crystal	space group	case	method	remark	result
monoclinic AgY$_2$NaSe$_4$	P2/m	P = 4 GPa	DFT (r2SCAN)	-	lowest ω$_{opt}$(Γ) (< 0 if imaginary) 33.91 cm-1; mean high-frequency relative permittivity 6.789; directionally averaged long-wavelength refractive index 2.606
tetragonal ordered MnFe$_2$Al$_{1.5}$In$_{1.5}$	I4/mmm	-	DFT (r2SCAN)	-	lowest ω$_{opt}$(Γ) (< 0 if imaginary) 75.69 cm-1
Ge3Si3C2	Pmm2	at 3 GPa	SevenNet-0 (machine-learned potential)	doubtful: it relaxed to a cell whose proportions differ from the given one's by over 8%	lowest ω$_{opt}$(Γ) (< 0 if imaginary) 84.63 cm-1
tetragonal zircon BiVO4	I41/amd	+1.5% biaxial strain in the (001) plane	vdW-DF-cx	-	lowest ω$_{opt}$(Γ) (< 0 if imaginary) 69.75 cm-1
orthorhombic B$_3$N$_2$P	C222	-	DFT (r2SCAN)	-	lowest ω$_{opt}$(Γ) (< 0 if imaginary) 369.9 cm-1; mean κ$_{lat}$ (T = 300 K) 83.63 W/(m·K); mean phonon thermal conductivity κ$_{ph}$ at 300 K, excluding phonon-isotope scattering 88.58 W/(m·K)
orthorhombic FeReB$_2$	Amm2	-	DFT (r2SCAN)	-	lowest ω$_{opt}$(Γ) (< 0 if imaginary) 169.2 cm-1
rhombohedral Ag$_3$K$_3$P$_2$	R-3m	lattice fixed to that of K$_3$Ag$_3$As$_2$	DFT (r2SCAN)	-	lowest ω$_{opt}$(Γ) (< 0 if imaginary) 59.44 cm-1; mean high-frequency relative permittivity 6.658; directionally averaged long-wavelength refractive index 2.580
monoclinic ordered Sn$_{0.375}$Si$_{0.125}$Ge$_{0.5}$	Cm	-	PET-OMat-S (machine-learned potential)	-	lowest ω$_{opt}$(Γ) (< 0 if imaginary) 33.91 cm-1
Lu2S2Se	Immm	-	DFT (r2SCAN)	-	lowest ω$_{opt}$(Γ) (< 0 if imaginary) 64.04 cm-1
Hg3SnSeTe3	P4/mmm	on the lattice of Pb3SnSeTe3	DFT (r2SCAN)	-	lowest ω$_{opt}$(Γ) (< 0 if imaginary) -72.12 cm-1
trigonal Nb$_5$TaS$_6$	P-31m	(0001)-plane biaxial strain: +3%	MACE-MPA-0 (machine-learned potential)	-	lowest ω$_{opt}$(Γ) (< 0 if imaginary) -83.57 cm-1
rhombohedral AlGa$_2$B$_2$As$_5$	R3m	-	DFT (r2SCAN)	-	lowest ω$_{opt}$(Γ) (< 0 if imaginary) 51.94 cm-1
hexagonal MoSTe	P-6m2	-	r²SCAN+D3(BJ)	-	lowest ω$_{opt}$(Γ) (< 0 if imaginary) 29.38 cm-1
orthorhombic In$_4$PtIrSr$_2$	Amm2	-	PET-OMat-S (machine-learned potential)	-	lowest ω$_{opt}$(Γ) (< 0 if imaginary) 62.42 cm-1
orthorhombic K$_3$H$_2$F	Immm	-	DFT (PBEsol)	-	lowest ω$_{opt}$(Γ) (< 0 if imaginary) 92.51 cm-1; mean high-frequency relative permittivity 2.539; directionally averaged long-wavelength refractive index 1.594
tetragonal CaRbCsH$_4$	I4mm	-	DFT (PBEsol)	-	lowest ω$_{opt}$(Γ) (< 0 if imaginary) 53.91 cm-1; mean high-frequency relative permittivity 3.269; directionally averaged long-wavelength refractive index 1.808; linear birefringence (e-ray index minus o-ray index) -0.018